When an O atom (neighbours Zn at 1.86 Å (which has 2 O), Zn at 2.00 Å (4 O), Zn at 2.01 Å (4 O), Zn at 2.04 Å (4 O); 2.8 Å from the defect) at an O vacancy (charge +1; the missing O was bonded to 1 Ga and 2 Zn; nearest metals Zn at 1.8 Å, Ga at 1.8 Å, Zn at 2.3 Å, Zn at 2.6 Å and Zn at 3.2 Å) in amorphous InGaZnO4 is calculated with HSE06 on r2SCAN geometries (remark: a learned potential made the glass; it may ionize in a larger cell; this form is never the stable one in HSE06), the local s spin magnetization inside the PAW sphere is 0.005 electrons and the p-orbital spin population in the atom's PAW sphere is 0.064 electrons.